optB86b-vdW predicts that delafossite PtCoO₂ has a volume of 10.3 Å^3/atom. LDA predicts that BaCaAs2 [P-6m2] has a bulk modulus of 47 GPa.